MACE-MPA-0 (machine-learned potential) run on NbYO4 (space group P2/c), started as P2/c finished: formation energy = -3.27 eV per atom
PBE+D3(BJ) run on Sb2S3 (space group R-3m), -0.5% biaxial strain in the (0001) plane finished: energy relative to the unstrained cell = 0.402 meV/atom, mean in-plane stress, positive in tension = -0.554 GPa
r²SCAN+D3(BJ) run on ZrBr4 (space group P2/c), +3% biaxial strain in the (001) plane, other dimensions held (remark: doubtful) finished: mean electron effective mass = 3.13 electron masses
PBEsol run on NbHfO4 (space group P4/mmm) finished: volume = 10.3 Å³ per atom
PBEsol run on Sn4PbS2Te3 (space group I4mm) finished: volume = 29.0 Å³ per atom
PET-OMat-S (machine-learned potential) run on NiFeB2 (space group I-4m2), +1.2% biaxial strain in the (100) plane finished: volume = 8.1 Å³ per atom
PBE run on CsVAs2Te7 (space group C2) finished: formation energy = -0.17 eV per atom
PBE run on ordered W0.75Mo0.25Se2 (space group Pmm2) (remark: doubtful) finished: mean electron effective mass = 0.72 electron masses